Computed values

breakdown of RuCl2(CO)3* into RuCl2(CO)2* and CO* on an Ru(0001) surface carrying a preadsorbed O layer of 7.9 atoms per nm², surface cell area 1.02 nm² / harmonic transition-state theory on optB88-vdW//rev-vdW-DF2 (remark: the same calculation in rev-vdW-DF2 missed its lab check on clean surfaces' barriers; may be too fast, as any rise to the separated fragments isn't counted) / log10 of the forward rate constant in s⁻¹ (200 °C): 7.0 / log10 of the forward rate constant in s⁻¹ (300 °C): 8.0 / log10 of the forward rate constant in s⁻¹ (400 °C): 8.7 / log10 of the reaction probability per collision from the gas (300 °C, if the layer doesn't block it): 0.0
the reaction Rh(EtCp)(cod)* → Rh(cyclo[CH2CH2CHCHCH2CHCHCH])(EtCp)* + H* on Rh(211) precovered with 7.3 CO per nm², 1.78 nm² cell, cod: 1,5-cyclooctadiene / harmonic transition-state theory on r2SCAN+rVV10//rev-vdW-DF2 (remark: the same calculation in rev-vdW-DF2 missed its lab check on clean surfaces' barriers; the saddle has no imaginary mode on a rigid slab; the slab's lower magnetic state isn't used; may be too fast, as any rise to the separated fragments isn't counted) / log10 of the forward rate constant in s⁻¹ (200 °C): 3.1 / log10 of the forward rate constant in s⁻¹ (300 °C): 4.8 / log10 of the forward rate constant in s⁻¹ (400 °C): 6.0 / log10 of the reaction probability per collision from the gas (300 °C, if the layer doesn't block it): 0.0
surface reaction MoF6_ad → MoF5_ad + F_ad on Si-terminated MoSi2(112) (tetragonal phase) in the presence of 4.8 coadsorbed I per nm², surface cell area 1.24 nm² / harmonic transition-state theory on r2SCAN+rVV10//rev-vdW-DF2 (remark: the same calculation in rev-vdW-DF2 missed its lab check on clean surfaces' barriers; the surface itself rearranges; the layer rearranges into a higher form than its reference, and a lower one may exist; a ligand has nearly left the adsorbed molecule; may be too fast, as any rise to the separated fragments isn't counted) / log10 of the forward rate constant in s⁻¹ (200 °C): 9.8 / log10 of the forward rate constant in s⁻¹ (300 °C): 10.3 / log10 of the forward rate constant in s⁻¹ (400 °C): 10.7
reaction TiCpCl3* → TiCl3* + (Cp)* on Al-terminated γ-TiAl(110) precovered with 7.3 CH3 per nm², surface cell area 1.37 nm² / harmonic transition-state theory on rev-vdW-DF2 (remark: this method missed its lab check on clean surfaces' barriers; the surface itself rearranges; the layer rearranges into a lower form than its reference; the saddle has no imaginary mode on a rigid slab; the program warned about an electronic state; counts from the reactant's rearranged layer; a lower path may have been missed; DFT didn't follow the whole path; may be too fast, as any rise to the separated fragments isn't counted) / log10 of the forward rate constant in s⁻¹ (200 °C): -3.6 / log10 of the forward rate constant in s⁻¹ (300 °C): -0.6 / log10 of the forward rate constant in s⁻¹ (400 °C): 1.6
reaction cyclo[CCHCHCHCH]* → CHCHCHCHC* on Al/Cu-terminated η2-CuAl(001) (axes b < c < a) / harmonic transition-state theory on rev-vdW-DF2 (remark: this method missed its lab check on barriers) / log10 of the forward rate constant in s⁻¹ (200 °C): -12.4 / log10 of the forward rate constant in s⁻¹ (300 °C): -8.0 / log10 of the forward rate constant in s⁻¹ (400 °C): -5.0 / log10 of the backward rate constant in s⁻¹ (300 °C): 0.7
H atom transfer from adsorbed CH2NH to the Al-terminated NiAl(100) surface, leaving CHNH* / harmonic transition-state theory on optB88-vdW//rev-vdW-DF2 (remark: the same calculation in rev-vdW-DF2 missed its lab check on barriers) / log10 of the forward rate constant in s⁻¹ (200 °C): 6.3 / log10 of the forward rate constant in s⁻¹ (300 °C): 7.5 / log10 of the forward rate constant in s⁻¹ (400 °C): 8.4 / log10 of the backward rate constant in s⁻¹ (300 °C, per site at unit coverages): 3.6 / log10 of the reaction probability per collision from the gas (300 °C): 0.0
*CH3CH + *O → *CH3C + *OH on Pt(111) / harmonic transition-state theory on RPBE//rev-vdW-DF2 (remark: the path may rise further; only an estimate, as no saddle converged) / log10 of the forward rate constant in s⁻¹ (200 °C, per site at unit coverages): 1.0 / log10 of the forward rate constant in s⁻¹ (300 °C, per site at unit coverages): 3.1 / log10 of the forward rate constant in s⁻¹ (400 °C, per site at unit coverages): 4.5 / log10 of the backward rate constant in s⁻¹ (300 °C, per site at unit coverages): -4.9
decomposition of adsorbed SiH2Cl2 to adsorbed SiH2Cl and adsorbed Cl on silicon-terminated NbSi2(10-12) with 13.7 preadsorbed silicon atoms per square nanometer, surface cell area 1.53 nm² / harmonic transition-state theory on optB88-vdW//rev-vdW-DF2 (remark: the same calculation in rev-vdW-DF2 missed its lab check on clean surfaces' barriers; the layer has a lower arrangement that the search missed) / log10 of the forward rate constant in s⁻¹ (200 °C): 4.9 / log10 of the forward rate constant in s⁻¹ (300 °C): 6.1 / log10 of the forward rate constant in s⁻¹ (400 °C): 7.0 / log10 of the reaction probability per collision from the gas (300 °C): -5.1
reaction of adsorbed MoI4 with adsorbed Zn to give adsorbed MoI3 and adsorbed ZnI on Mo(110) pre-covered with 14.3 Zn atoms per nm², surface cell area 1.12 nm² / harmonic transition-state theory on rev-vdW-DF2 (remark: this method missed its lab check on clean surfaces' barriers; the path's real top is probably higher; only an estimate, as no saddle converged; may be too fast, as any rise to the separated fragments isn't counted) / log10 of the forward rate constant in s⁻¹ (200 °C, per site at unit coverages): 8.7 / log10 of the forward rate constant in s⁻¹ (300 °C, per site at unit coverages): 9.4 / log10 of the forward rate constant in s⁻¹ (400 °C, per site at unit coverages): 9.8
transfer of one H atom from SiH3N(C(CH3)(NCH(CH3)2))(CH(CH3)2)* to the Si-terminated CoSi2(111) surface, leaving SiH2N(C(CH3)(NCH(CH3)2))(CH(CH3)2)* / harmonic transition-state theory on optB88-vdW//rev-vdW-DF2 (remark: the same calculation in rev-vdW-DF2 missed its lab check on barriers; a lower, chelated state may have been missed) / log10 of the forward rate constant in s⁻¹ (200 °C): 6.3 / log10 of the forward rate constant in s⁻¹ (300 °C): 7.3 / log10 of the forward rate constant in s⁻¹ (400 °C): 8.0
*Ti(CH3)Cl3 + *SiH3 → *Ti(CH3)Cl2 + *SiH3Cl on the mixed Si/Ti-terminated Ti5Si3(0001) surface / harmonic transition-state theory on rev-vdW-DF2 (remark: this method missed its lab check on barriers; the program warned about an electronic state; a lower minimum lies just before the saddle; no saddle was found on the path) / log10 of the forward rate constant in s⁻¹ (200 °C, per site at unit coverages): 2.2 / log10 of the forward rate constant in s⁻¹ (300 °C, per site at unit coverages): 4.3 / log10 of the forward rate constant in s⁻¹ (400 °C, per site at unit coverages): 5.9
decomposition of CH3OH* to CH2OH* + H* over Ir(111) in the presence of coadsorbed cyclopentadienyl (Cp) at 1.9 nm⁻², surface cell area 1.61 nm² / harmonic transition-state theory on RPBE//rev-vdW-DF2 (remark: the layer has a lower arrangement that the search missed) / log10 of the forward rate constant in s⁻¹ (200 °C): 2.0 / log10 of the forward rate constant in s⁻¹ (300 °C): 3.7 / log10 of the forward rate constant in s⁻¹ (400 °C): 4.9 / log10 of the backward rate constant in s⁻¹ (300 °C, per site at unit coverages): 7.0
the reaction SiH3Cl* → SiH2Cl* + H* on Si-terminated NiSi2(111) precovered with 1.7 PF3 per nm², 1.15 nm² cell / harmonic transition-state theory on optB88-vdW//rev-vdW-DF2 (remark: the same calculation in rev-vdW-DF2 missed its lab check on clean surfaces' barriers) / log10 of the forward rate constant in s⁻¹ (200 °C): 4.5 / log10 of the forward rate constant in s⁻¹ (300 °C): 5.7 / log10 of the forward rate constant in s⁻¹ (400 °C): 6.6 / log10 of the reaction probability per collision from the gas (300 °C, if the layer doesn't block it): -5.7
reaction AlCpI2* → AlCpI* + I* on Al/Ir-terminated IrAl(110) / harmonic transition-state theory on optB88-vdW//rev-vdW-DF2 (remark: the same calculation in rev-vdW-DF2 missed its lab check on barriers; an adsorbate's ring lies on the surface, and has nearly left its metal; no saddle was found on the path) / log10 of the forward rate constant in s⁻¹ (200 °C): 10.2 / log10 of the forward rate constant in s⁻¹ (300 °C): 10.9 / log10 of the forward rate constant in s⁻¹ (400 °C): 11.3 / log10 of the backward rate constant in s⁻¹ (300 °C, per site at unit coverages): 7.7
reaction Ni(CH3N(CH3)CH2CHN(CH3)CH3)Cl2* → NiCl2* + CH3N(CH3)CH2CHN(CH3)CH3* on Ni-terminated δ-Ni2Si(100) (axes b < a < c) / harmonic transition-state theory on rev-vdW-DF2 (remark: this method missed its lab check on barriers) / log10 of the forward rate constant in s⁻¹ (200 °C): 11.9 / log10 of the forward rate constant in s⁻¹ (300 °C): 12.1 / log10 of the forward rate constant in s⁻¹ (400 °C): 12.2 / log10 of the backward rate constant in s⁻¹ (300 °C, per site at unit coverages): 8.4
H atom transfer from adsorbed CH3CCHC to the Al-terminated Ni2Al3(10-11) surface, leaving CH2CCHC* / harmonic transition-state theory on RPBE//rev-vdW-DF2 / log10 of the forward rate constant in s⁻¹ (200 °C): 0.3 / log10 of the forward rate constant in s⁻¹ (300 °C): 2.4 / log10 of the forward rate constant in s⁻¹ (400 °C): 3.9 / log10 of the backward rate constant in s⁻¹ (300 °C, per site at unit coverages): 4.9
MoO2Cl2(ads) → MoO2Cl(ads) + Cl(ads) on Mo3Si(110) (Si termination, O precoverage 11.8 nm⁻²), surface cell area 1.35 nm² / harmonic transition-state theory on optB88-vdW//rev-vdW-DF2 (remark: the same calculation in rev-vdW-DF2 missed its lab check on clean surfaces' barriers; the surface itself rearranges; the layer rearranges into a higher form than its reference, and a lower one may exist; it may split as it lands; the layer has a lower arrangement that the search missed) / log10 of the forward rate constant in s⁻¹ (200 °C): 6.7 / log10 of the forward rate constant in s⁻¹ (300 °C): 7.7 / log10 of the forward rate constant in s⁻¹ (400 °C): 8.3
the reaction Ta(CH3)2Cl2* → Ta(CH3)Cl2* + CH3* on N-terminated ε-TaN(10-11) / harmonic transition-state theory on rev-vdW-DF2 (remark: this method missed its lab check on barriers; an earlier saddle may be higher) / log10 of the forward rate constant in s⁻¹ (200 °C): 10.8 / log10 of the forward rate constant in s⁻¹ (300 °C): 11.4 / log10 of the forward rate constant in s⁻¹ (400 °C): 11.8 / log10 of the backward rate constant in s⁻¹ (300 °C, per site at unit coverages): 4.2
fragmentation of the adsorbed aluminum amidinate Al(Me-amd)(C2H5)2 into adsorbed Al(Me-amd)(C2H5) and adsorbed C2H5 on RuAl(110) terminated by a plane of aluminum and ruthenium atoms, Me-amd: N,N'-dimethylacetamidinate / harmonic transition-state theory on r2SCAN+rVV10//rev-vdW-DF2 (remark: the same calculation in rev-vdW-DF2 missed its lab check on barriers; the slab's lower magnetic state isn't used) / log10 of the forward rate constant in s⁻¹ (200 °C): 7.9 / log10 of the forward rate constant in s⁻¹ (300 °C): 8.7 / log10 of the forward rate constant in s⁻¹ (400 °C): 9.3 / log10 of the backward rate constant in s⁻¹ (300 °C, per site at unit coverages): 3.2 / log10 of the reaction probability per collision from the gas (300 °C): 0.0
H loss from adsorbed Mo(NH3)(CO)5 to give Mo(NH2)(CO)5* and H* on β-Mo2N(001) with Mo/N termination / harmonic transition-state theory on r2SCAN+rVV10//rev-vdW-DF2 (remark: the same calculation in rev-vdW-DF2 missed its lab check on barriers; only an estimate, as no saddle converged) / log10 of the forward rate constant in s⁻¹ (200 °C): -11.1 / log10 of the forward rate constant in s⁻¹ (300 °C): -6.8 / log10 of the forward rate constant in s⁻¹ (400 °C): -3.9 / log10 of the backward rate constant in s⁻¹ (300 °C, per site at unit coverages): -6.0
Si3H8* → SiH3SiH2SiH2* + H* on Co/Si-terminated CoSi(100) with 1.9 (Cp) per nm² already adsorbed, surface cell area 1.56 nm² / harmonic transition-state theory on RPBE//rev-vdW-DF2 (remark: an adsorbate has partly split; an adsorbed state may be short-lived; it may split as it lands) / log10 of the forward rate constant in s⁻¹ (200 °C): 11.1 / log10 of the forward rate constant in s⁻¹ (300 °C): 11.6 / log10 of the forward rate constant in s⁻¹ (400 °C): 11.9
SiFN(CH3)2* dissociation to N(CH3)2* and SiF* on the mixed Ni/Si termination of NiSi(010) (b < a < c setting) / harmonic transition-state theory on rev-vdW-DF2 (remark: this method missed its lab check on barriers) / log10 of the forward rate constant in s⁻¹ (200 °C): 10.5 / log10 of the forward rate constant in s⁻¹ (300 °C): 11.0 / log10 of the forward rate constant in s⁻¹ (400 °C): 11.4 / log10 of the backward rate constant in s⁻¹ (300 °C, per site at unit coverages): 11.7
cyclo[CH2CH2CH2CH2CH2CH2CHCH]* → cyclo[CH2CH2CH2CHCH2CH2CHCH]* + H* on Al/Cu-terminated θ-CuAl2(101) / harmonic transition-state theory on rev-vdW-DF2 (remark: this method missed its lab check on barriers) / log10 of the forward rate constant in s⁻¹ (200 °C): -2.6 / log10 of the forward rate constant in s⁻¹ (300 °C): 0.1 / log10 of the forward rate constant in s⁻¹ (400 °C): 2.0 / log10 of the backward rate constant in s⁻¹ (300 °C, per site at unit coverages): 1.3 / log10 of the reaction probability per collision from the gas (300 °C): -11.2
the reaction Ti(CH3)* + H* → Ti* + CH4* on Si/Ti-terminated C54-TiSi2(131) (axes a < b < c) / harmonic transition-state theory on r2SCAN+rVV10//rev-vdW-DF2 (remark: the same calculation in rev-vdW-DF2 missed its lab check on barriers; the saddle is only one stage's, and another may be higher; DFT didn't follow the whole path) / log10 of the forward rate constant in s⁻¹ (200 °C, per site at unit coverages): 3.6 / log10 of the forward rate constant in s⁻¹ (300 °C, per site at unit coverages): 5.4 / log10 of the forward rate constant in s⁻¹ (400 °C, per site at unit coverages): 6.6 / log10 of the backward rate constant in s⁻¹ (300 °C, per site at unit coverages): 7.0
H2O* + Cl* ⟶ HCl* + OH* on the Al-terminated (110) slab of ZrAl3 in the D0₂₃ structure / harmonic transition-state theory on optB88-vdW//rev-vdW-DF2 (remark: the same calculation in rev-vdW-DF2 missed its lab check on barriers) / log10 of the forward rate constant in s⁻¹ (200 °C, per site at unit coverages): 5.9 / log10 of the forward rate constant in s⁻¹ (300 °C, per site at unit coverages): 7.0 / log10 of the forward rate constant in s⁻¹ (400 °C, per site at unit coverages): 7.7 / log10 of the backward rate constant in s⁻¹ (300 °C, per site at unit coverages): 9.4
the reaction AlH(CH3)2* → Al(CH3)2* + H* on Al/Co-terminated CoAl(110) precovered with 6.6 CH3 per nm², 0.91 nm² cell / harmonic transition-state theory on optB88-vdW//rev-vdW-DF2 (remark: the same calculation in rev-vdW-DF2 missed its lab check on clean surfaces' barriers; the layer rearranges into a higher form than its reference, and a lower one may exist) / log10 of the forward rate constant in s⁻¹ (200 °C): 11.2 / log10 of the forward rate constant in s⁻¹ (300 °C): 11.4 / log10 of the forward rate constant in s⁻¹ (400 °C): 11.6
the reaction Hf(HN(CH3)2)(N(CH3)2)3(NH2)* → Hf(N(CH3)2)3(NH2)* + HN(CH3)2* on Hf/N-terminated HfN(100) / harmonic transition-state theory on rev-vdW-DF2 (remark: this method missed its lab check on barriers) / log10 of the forward rate constant in s⁻¹ (200 °C): 5.5 / log10 of the forward rate constant in s⁻¹ (300 °C): 6.8 / log10 of the forward rate constant in s⁻¹ (400 °C): 7.7 / log10 of the backward rate constant in s⁻¹ (300 °C, per site at unit coverages): -0.9
surface reaction WOF4_ad → WF4_ad + O_ad on Si-terminated WSi2(112) (tetragonal phase) in the presence of 18.5 coadsorbed W per nm², surface cell area 1.24 nm² / harmonic transition-state theory on RPBE//rev-vdW-DF2 (remark: an adsorbed state may be short-lived; it may split as it lands; the barrier may be too high, as the path starts above the reactants' lowest state; the surface itself rearranges; the layer is metastable; may be too fast, as any rise to the separated fragments isn't counted; further bonds break past the saddle) / log10 of the forward rate constant in s⁻¹ (200 °C): 1.7 / log10 of the forward rate constant in s⁻¹ (300 °C): 3.6 / log10 of the forward rate constant in s⁻¹ (400 °C): 5.0
the reaction TaI5* + H* → TaI4* + HI* on Si-terminated TaSi2(10-12) precovered with 13.8 H per nm², 1.53 nm² cell / harmonic transition-state theory on rev-vdW-DF2 (remark: this method missed its lab check on clean surfaces' barriers; the surface itself rearranges; the layer rearranges into a higher form than its reference, and a lower one may exist; only an estimate, as no saddle converged; may be too fast, as any rise to the separated fragments isn't counted) / log10 of the forward rate constant in s⁻¹ (200 °C, per site at unit coverages): -6.8 / log10 of the forward rate constant in s⁻¹ (300 °C, per site at unit coverages): -3.4 / log10 of the forward rate constant in s⁻¹ (400 °C, per site at unit coverages): -1.0
reaction CH4* → CH3* + H* on Si-terminated MnP-type RhSi(011) (axes b < a < c) precovered with 8.8 CH3 per nm², surface cell area 1.58 nm² / harmonic transition-state theory on r2SCAN+rVV10//rev-vdW-DF2 (remark: the same calculation in rev-vdW-DF2 missed its lab check on clean surfaces' barriers; the layer rearranges into a lower form than its reference; the layer has a lower arrangement that the search missed; the barrier may be too high, as the path starts above the reactants' lowest state; counts from the reactant's rearranged layer; the top may be too high, as its layer is in a higher form than the reactant's; the search may have missed a lower arrangement of the layer; the barrier may be too low, as DFT didn't follow the whole path) / log10 of the forward rate constant in s⁻¹ (200 °C): -10.7 / log10 of the forward rate constant in s⁻¹ (300 °C): -7.2 / log10 of the forward rate constant in s⁻¹ (400 °C): -4.8